First-principles data

Ru(0001) (clean surface), surface Ru atom (bonded to 9 Ru, and to Mo of the adsorbate; 0.1 Å above the adsorbate-free surface's top heavy atom) beside the adsorbed product of the step MoO2Cl2 → MoOCl2* + O*, coverage 0.99 per nm² by RPBE ΔSCF on r2SCAN+rVV10 geometries (remark: its lab check passed, but had no case like this; the product may have lower forms) → binding energy E_b of the ruthenium 3d5/2 level with respect to the Fermi energy after calibration to one experimental line 279.86 eV, ΔE_B(Ru 3d5/2) relative to the substrate line -0.13 eV